DFT results

Within DFT-PBE, C54 TiSi2 (010) (10.2 Å film) is found to have a work function φ of 4.59 eV. Experimentally, TiSi2 (Fddd) has a work function of 4 eV (approximate mid-value of reported values).
Within DFT-PBEsol, orthorhombic ordered HfTi2Ta0.5Nb0.5O8 (space group Imm2) is found to have a mean interatomic distance between tantalum and its 6 nearest neighbouring atoms of 1.988 angstrom.
A 2D form of SnHfSe2S2 was studied in LAK (remark: doubtful: it includes the strain energy of another functional's geometry), where its mixing enthalpy ΔH_mix with respect to HfSnS4 and HfSnSe4 in the same 2D structure equals 3.730 meV/atom.
tetragonal GeSe2 (110) (space group I-42d) (8.5 Å film) was studied in PET-OMAD-S (machine-learned potential), where its E_surf equals 0.51 J/m².
Within WC, monoclinic InTe (110) (space group C2/m) (16.6 Å film) (remark: doubtful: it includes the strain energy of another functional's geometry) is found to have an E_surf of 0.29 J/m².
orthorhombic SnTiSe4 (110) (space group Imma) (10.4 Å film) was studied in DFT-PBEsol, where its E_surf equals 0.28 J/m².
As replacing S (AsS) (next to 1 Sn and 2 Zr) in monoclinic SnZrS4 (space group P2/m) (1 in 16) was studied in DFT (LDA), where its calculated ε(lowest unoccupied) − ε(highest occupied) equals 0.000 eV.
Within DFT-PBEsol, neutral interstitial H (H_i) in rhombohedral ordered MgS0.5Se0.5 (space group R3m) (32-atom cell, from the pure elements) is found to have a formation energy E_f of 1.95 eV.
tetragonal In4CuAg (100) (space group I422) (13.7 Å film) was studied in PBE+D3(BJ), where its average DOS within approximately ±0.2 eV of the Fermi level equals 0.446 states/eV per atom.
Within DFT-r2SCAN, the (100) surface of Tl2CdGeTe4 (space group I-42m) (12.5 Å film) is found to have a calculated VBM–CBM gap of 1.08 eV.
Within r2SCAN+rVV10, a sheet of 6R-PbI2 (space group R-3m) (2 layers) is found to have a cleavage energy of 0.18 J/m².
monoclinic LaKC2O6 (space group Cm) was studied in DFT-PBEsol, where its cell volume per atom equals 13.4 Å³/atom.
trigonal ordered Si0.5Ge0.25Sn0.25 (space group P3m1) was studied in DFT-PBEsol, where its lattice parameter a equals 4.066 angstrom and its c equals 6.725 angstrom.
Within HSE06@PBE, Sn replacing Ge (SnGe) in orthorhombic ordered Ge0.5Si0.5O2 (space group Cmmm) (1 in 4) is found to have a calculated maximum bandgap in the neighbourhood of the Fermi energy of 4.327 eV and a calculated ε(lowest unoccupied) − ε(highest occupied) of 4.327 eV.
Within rev-vdW-DF2, a neutral missing Mo atom (VMo) in hexagonal MoSnS4 (space group P-6m2) (under +2.4% of biaxial strain in the (0001) plane, 24-atom cell) is found to have a net μ_spin per cell of 1.919 μB and a maximum atom-resolved spin moment of 0.244 μB.
A neutral native B interstitial (B_i) in monoclinic BaB2S4 (space group Cc) (28-atom cell) was studied in DFT-PBEsol, where its calculated maximum bandgap in the neighbourhood of the Fermi energy equals 0.915 eV and its calculated ε(lowest unoccupied) − ε(highest occupied) equals 0.514 eV.
Within DFT-r2SCAN, HfVO4 (space group Pmc21) is found to have an average DOS within approximately ±0.4 eV of the Fermi level of 0.128 states/eV per atom, a spin polarization near E_F of 99.52 % and a maximum atom-resolved spin moment of 1.071 μB.
The (10-10) surface of Pd3CuSn4 (space group P-3m1) (7.1 Å film) was studied in DFT-PBE, where its work function φ equals 4.11 eV.
A 2D form of Bi2PbTe4 was studied in DFT-HSE06, where its calculated VBM–CBM gap equals 1.48 eV.
InGaAlN3 (space group P21) was studied in PET-OMat-S (machine-learned potential), where its Debye characteristic temperature from elastic data equals 577.4 K.
A neutral S antisite on the Sn site (SSn) in a sheet of SnS2 (36-atom cell) was studied in DFT-HSE06, where its electron affinity equals 4.97 eV.
P substituting for Se in BiSb3SeTe5 (space group R3m) (1 in 4) was studied in PBE+D3(BJ), where its energy of substitution equals 1.03 eV.
Eu3Zn6As4P2 (space group C2/m) was studied in DFT-r2SCAN (remark: doubtful: it includes the strain energy of another functional's geometry), where its energy relative to the composition-weighted average of EuZn2P2 and EuZn2As2 in their P-3m1 forms equals 2.634 meV/atom.
Within GFN1-xTB (tight binding), orthorhombic Al4Ga2SbPAs4 (space group C222) is found to have a bulk modulus B_0 of 65 GPa.